Calculated properties

crystal & symmetry & system & functional & distance from the Mg atom to its nearest neighbour, Te (charge +2) [Å] \\
\hline
rhombohedral Bi2Te3 & R-3m & interstitial Mg & DD-RSH-CAM & 2.92 \\